Calculated properties

| Compound | Space group | System | Theory | Remark | Result |
|---|---|---|---|---|---|
| dissociation step *IrH(CO)4 → *IrH(CO)3 + *CO on the (111) facet of Ir | - | - | r2SCAN+rVV10//rev-vdW-DF2 | the same calculation in rev-vdW-DF2 missed its lab check; it probably has a faster way to split; no saddle, as the path falls straight to the products; a reactant or product has no intact minimum | energy of the proposed path's top relative to the gas-phase reactant -3.87 eV |
| CH2C(CH)OH* → CH2C(CH)O* + H* on Ru(10-11) | - | - | r2SCAN+rVV10//rev-vdW-DF2 | not checked against measurements | reaction energy (each species adsorbed separately) -0.50 eV |
| *CH3CC → *CH2CC + *H on CoSi2(111) (Si-terminated) | - | - | harmonic transition-state theory on rev-vdW-DF2 | this method missed its lab check on barriers | log10 of the forward rate constant in s⁻¹ (200 °C) -2.1; log10 of the forward rate constant in s⁻¹ (300 °C) 0.5; log10 of the forward rate constant in s⁻¹ (400 °C) 2.3; log10 of the backward rate constant in s⁻¹ (300 °C, per site at unit coverages) 3.7 |
| gas-phase dissociative electron attachment e⁻ + Ru(allyl)I(CO) → RuI(CO)⁻ + allyl | - | - | B2GP-PLYP-D3(BJ)//ωB97X-D3(BJ) | not checked against measurements | thermochemical threshold energy at 0 K 0.92 eV |
| monoclinic HfO2 | - | B_i center, spin-polarized, total moment 1 μB at charge state 0 and 0 μB at charge state -1 | r2SCAN | one charge is never the lowest (negative U); one vibration describes it poorly; the host also self-traps holes; such values missed their lab check | emission width at 0 K (hole capture at charge -1) 0.41 eV |
| P21/c monoclinic phase of ZrO2 with Sc dopants at 12.5% of cation sites and charge-neutralizing O vacancies at 3.12% of sites | - | σ = 0, single SQS configuration, Zr28Sc4O62 | r2SCAN | not checked against measurements; the polar phase is strongly distorted | energy relative to the polar Pca21 phase -44.0 meV per formula unit |
| 4-atom Au nanocluster on a single-layer 1T-HfS2 nanosheet | - | lowest-energy 3D or upright configuration | r2SCAN+rVV10 | - | shortest Au-Au distance within the cluster 2.52 Å; shortest distance to a surface S atom 2.28 Å; net Bader charge on the cluster -0.14 e; net Hirshfeld spin moment on the cluster 0.0 μB; adhesion energy against the free cluster frozen in this shape (positive if bound) 2.67 eV |
| β-Si3N4 | - | nearest-neighbor Al_Si–V_N pair, charge -1, spin 1/2, on the N site with 3 Si at a mean 1.73 Å, about Cs symmetry, nucleus: N with 3 Si at 1.72 to 1.75 Å, 4.55 Å from the atom with the most spin | HSE06 | - | net p spin on the atom (in its PAW sphere) 0.052 electrons |
| an O vacancy near the interface of Al2O3 on 4H-SiC(0001) | - | 5.9 Å into the amorphous Al2O3 from interface 1, the Si face, (0001), of 4H-SiC against Al2O3, at a site bonded to 3 Al | TASK | one site in one model; shallow levels aren't counted; includes a wider rearrangement of the stack; a lower structure may be missing | stable charge with the Fermi level at the VBM of 4H-SiC 2 e; stable charge with the Fermi level at the CBM of 4H-SiC 0.00 e |
| TiO2 in the rutile structure | - | single-domain (001) film, +1% epitaxial strain, P42/mnm phase, parent rutile axes a ≤ b, T = 0 K, fixed strain | LDA | the same calculation in r2SCAN+rVV10 missed its lab check; undoped rutile TiO2 comes out much too soft | lowest principal static permittivity 289; middle principal static permittivity 289; highest principal static permittivity 520 |
| amorphous form of InGaZnO4 | - | Ga atom (bonded to 4 O; 3.42 Å from the defect) at an O vacancy (charge 0; the missing O was bonded to 3 In and 1 Ga; nearest metals Ga at 1.4 Å, In at 1.9 Å, In at 2.2 Å, In at 2.6 Å and Ga at 3.4 Å) | LAK on r2SCAN geometries | such values missed their lab check; a learned potential made the glass | quadrupole coupling C_Q of ⁷¹Ga 16.6 MHz |
| amorphous In-Zn oxide (In:Zn = 5:1) | - | O atom (neighbours In at 2.16 Å (which has 6 O), In at 2.17 Å (5 O), In at 2.30 Å (5 O), In at 2.34 Å (6 O); 3.08 Å from the defect) at an O vacancy (charge +1; the missing O was bonded to 1 In and 2 Zn; nearest metals Zn at 1.8 Å, In at 2.0 Å, Zn at 2.3 Å, In at 3.1 Å and In at 3.6 Å) | LAK on r2SCAN geometries | a learned potential made the glass; it may ionize in a larger cell; this form is never the stable one in HSE06 | net s spin on the atom (in its PAW sphere) 0.006 electrons; net p spin on the atom (in its PAW sphere) 0.042 electrons |
| polar Pca2₁ phase of HfO2 with 12.5 cat.% Gd and compensating vacancies on 3.12% of O sites | - | (001) growth plane, -2% biaxial strain, disorder represented by a single quasi-random Hf28Gd4O62 supercell | LDA | not checked against measurements | lattice constant a 5.094 Å; lattice constant b 4.923 Å; lattice constant c 5.146 Å |
| WCl5 adsorbed on dried amorphous SiO2, with strained, exposed Si and 1.4 free OH per nm² | - | coverage 0.69 per nm², reacted: its W on 1 O, 1 of its Cl on 1 Si, inserted into a surface bond, and in the surface 1 Si-O bond opened | HSE06-D3//r2SCAN+rVV10 | the same calculation in r2SCAN+rVV10 missed its lab check; one small patch, and a learned potential made the glass; the surface is metastable, as it has a lower form; other products may be lower | reactive adsorption energy from the gas (negative if exothermic) -2.32 eV |
| gaseous pyrrole | - | C atom (bonded to H, N and C; one of 2 alike), isolated, in vacuum | RPBE ΔSCF on r2SCAN+rVV10 geometries | - | core-level C 1s binding energy (from the vacuum level, calibrated to one measured line) 290.67 eV; core-level C 1s binding-energy shift (relative to C bonded to 4 H in gaseous CH4) -0.17 eV |
| gas-phase reaction Sn(iPr)(NMe2)3 + NH3 → Sn(iPr)(NH2)(NMe2)2 + HNMe2 | - | - | ωB97M-V//PBE0-D3(BJ) | not checked against measurements; the barrier from the reactants' complex may be much higher | activation enthalpy at 298 K (one step, from separated reactants) 48.0 kJ/mol; Gibbs energy of activation at 298 K and 1 bar (one step, from separated reactants) 97 kJ/mol; Gibbs energy of activation at 500 K and 1 bar (one step, from separated reactants) 128 kJ/mol; Gibbs energy of activation at 700 K and 1 bar (one step, from separated reactants) 158 kJ/mol |
| bare Si(100), with buckled dimers (p(2×2)) | - | N atom (bonded to N, and to Si of the surface) of intact adsorbed N2O, coverage 0.85 per nm² | r2SCAN ΔSCF on r2SCAN+rVV10 geometries | not checked against measurements; at best metastable, as a reacted form is lower | initial-state part of the N 1s shift (relative to N bonded to N in gaseous N2O) -1.83 eV |
| amorphous In-Ga-Zn oxide (In:Ga:Zn = 2:1:1) | - | O atom (bonded to 3 In and 1 Ga at 1.87 to 2.36 Å), defect-free, quenched sample 7 | HSE06 on r2SCAN geometries | such values missed their lab check; a learned potential made the glass | quadrupole coupling C_Q of ¹⁷O 3.88 MHz |
| the gas-phase dissociative electron attachment e⁻ + SnH(NMe2) → SnH + NMe2⁻ | - | - | B2GP-PLYP-D3(BJ)//ωB97X-D3(BJ) | not checked against measurements | thermochemical threshold energy at 0 K 2.32 eV |
| C6H5NH2 + SiF(OSiH3)3 → HF + Si(OSiH3)3(NHC6H5) transition state (gas phase) | - | singlet path; second reactant: a molecular model of a fluoride; surface modeled: silica | ωB97X-D3(BJ) | - | H-N distance (breaking bond) 1.07 Å; H-N Mayer bond order (breaking bond) 0.78; Si-F distance (breaking bond) 2.40 Å; Si-F Mayer bond order (breaking bond) 0.23; H-F distance (forming bond) 1.51 Å; H-F Mayer bond order (forming bond) 0.19 |
| bare, unpassivated (-111) surface of the monoclinic polymorph of ZrO2 | - | O atom (bonded to C, and to Zr of the surface; accepting an H bond from O) of intact adsorbed hexafluoroacetylacetone (enol), adsorbed at an areal density of 0.75/nm² | r2SCAN+rVV10 | at best metastable, as a reacted form is lower | bond length O-C 1.30 Å; bond length O-Zr (to the surface) 2.13 Å; hydrogen-bond length from H to its acceptor (accepted from O) 2.14 Å; height above the adsorbate-free surface's top heavy atom 1.0 Å |
| Cu native-oxide surrogate, Cu2O(100) with 5.6 bridging OH per square nanometer | - | reaction Hf(NO3)4 → Hf(NO3)3* + NO3*, at a gas pressure of 10 Pa, in a 1.43 nm² simulation cell | transition-state theory on HSE06-D3(BJ)//r2SCAN+rVV10 | r2SCAN+rVV10 missed its lab check on sticking probabilities; with estimated vibrations | log10 of the rate constant of the reaction from the adsorbed state in s⁻¹ (250 °C) -1.6 |
| MoOF4 adsorbed on Mo(321) | - | - | rev-vdW-DF2 | this method missed its lab check on binding energies; some starts fell apart, so it may be short-lived | harmonic free energy of adsorption at 10 Pa (200 °C) -3.06 eV; harmonic free energy of adsorption at 10 Pa (300 °C) -2.79 eV; harmonic free energy of adsorption at 10 Pa (400 °C) -2.52 eV |
| GaAs:Cd (F-43m, N_Cd = 3.4×10²⁰ cm⁻³, 1.56% of Ga sites) | - | periodically doped with neutral impurities, r2SCAN cell parameters from before doping, excluding SOC | LAK on r2SCAN geometries | not checked against measurements | shift of the valence band edge on doping (aligned at the host's cores) 0.082 eV; spectral weight kept by the valence band edge 90 %; share of the valence band edge on Cd 2.7 %; shift of the conduction band edge on doping (aligned at the host's cores) 0.026 eV; spectral weight kept by the conduction band edge 97 %; share of the conduction band edge on Cd 0.1 % |
| the reaction CH3C(N)(O)N* → CH3C(O)N* + N* on Cu(111) | - | - | harmonic transition-state theory on RPBE//rev-vdW-DF2 | - | log10 of the forward rate constant in s⁻¹ (200 °C) 12.7; log10 of the forward rate constant in s⁻¹ (300 °C) 12.7; log10 of the forward rate constant in s⁻¹ (400 °C) 12.8; log10 of the backward rate constant in s⁻¹ (300 °C, per site at unit coverages) -0.5 |
| AlH2(N(CH3)2) on the Al/Rh-terminated RhAl(110) surface | - | - | r2SCAN+rVV10//rev-vdW-DF2 | the same calculation in rev-vdW-DF2 missed its lab check | adsorption energy (negative if bound) -3.69 eV; formation energy (against Al(s), CH4(g), NH3(g) and H2(g)) -0.94 eV |
| a-Si:H with C_H = 10 at.% (simulation cell: H12Si108) | - | reaction Si-Si + HF → Si-F + H-Si of one molecule with one Si-Si bond, at the bond giving the lowest saddle point located | r2SCAN+rVV10 | barely checked against measurements; a learned potential made the glass; probably about 0.2 eV too low, to judge by coupled cluster on molecules | activation barrier (from the molecule's lowest state beside the bond) 0.29 eV |
| rutile SnO2 | - | Fe_Sn center, charge 0, spin 2, about D2h symmetry, nucleus: O with 3 Sn at 2.05 to 2.07 Å, 3.79 Å from the atom with the most spin, mean of 4 alike | r2SCAN on HSE06 geometries | - | quadrupole coupling eQVzz/h of ¹⁷O 6.30 MHz; net spin on the atom (in its Voronoi cell) 0.007 electrons |
| HF-promoted aqueous hydrolysis of SiCl2(OH)-Cl at the Si-Cl bond | - | 3 extra explicit H2O, [etchant] = 1 M, associative pathway | PBE0-D3(BJ)/SMD//B3LYP-D4 | this method missed its lab check | Gibbs energy barrier at 25 °C (largest rise from the reactants or any minimum reached first, even off the path) 55.6 kJ/mol; log10 of the Eyring rate per bond in s⁻¹ (25 °C, 1 mol/L of etchant) 3.0 |
| RuSi | Pm-3m | randomly placed interstitial O atoms, 11.8 per 100 lattice sites | PBEsol | many defects may have changed form on relaxing; a cell changed shape, which a film might not allow | density 8.03 g/cm³; volume change from the perfect crystal with as many sites (uncertain by 0.5 points or more) 11.1 % |
| P42/nmc-phase ZrO2 with 6.25% La and 3.12% Si cation substitution, compensated by vacancies on 1.56% of the O sites | - | σ = 0, single SQS configuration, Zr29La2SiO63 | r2SCAN+rVV10 | - | mean Born effective charge of La 4.25 e; mean Born effective charge of Zr 5.39 e; mean Born effective charge of Si 3.77 e; mean Born effective charge of O -2.68 e |
| Ni(Me-amd) adsorbed on Ni(111) | - | Me-amd: N,N'-dimethylacetamidinate | optB88-vdW//rev-vdW-DF2 | the same calculation in rev-vdW-DF2 missed its lab check | formation energy (against Ni(s), CH4(g), NH3(g) and H2(g)) 3.94 eV |